First-principles data

## vysotskite (PdS) (space group P42/m), (101) surface
DFT-r2SCAN results
E_surf: 0.94 J/m^2

## TiMoN2 (space group P63/mmc), (10-12) surface
DFT-r2SCAN results
E_surf: 2.31 J/m^2

## Ag2CdSnTe4 (space group I-4), (001) surface
DFT-r2SCAN results
E_surf: 0.35 J/m^2

## Ru-Be compound RuBe4 (space group Cmcm), (130) slab
DFT-PBEsol results
E_surf: 2.40 J/m^2

## NdGaSb2 (neodymium gallium antimonide) (space group I-42d), (116) slab
r2SCAN+rVV10 results
E_surf: 0.82 J/m^2

## trirutile MgO6Sb2 (201)
DFT-r2SCAN results
E_surf: 1.57 J/m^2

## Er-Mg-Tl compound ErMgTl (space group P-62m), (10-10) slab
DFT-r2SCAN results
E_surf: 1.19 J/m^2

## V3Mn3Si2 (vanadium manganese silicide) (space group R32), (02-21) slab
DFT-r2SCAN results
E_surf: 2.28 J/m^2